Crystal & System & Functional & Remark & Kinetic energy of the atoms that stay (at the run's end, after 229 fs) [eV] & Gain in potential energy (at the run's end, after 229 fs) [eV] & Energy carried off by the damping that stands for the surrounding solid (at the run's end, after 229 fs) [eV] \\
\hline
Si(100)-(2×1), with one Br on each dimer atom & one impact of a neutral 50 eV Ar atom, incident at 75° from the normal, on a line that passes 1.18 Å from Br 2.1 Å above the top and 0.66 Å from Br 2.1 Å above the top, slab at 0 K & r2SCAN molecular dynamics & one trajectory, not a mean & 2.13 & 1.34 & 0.57 \\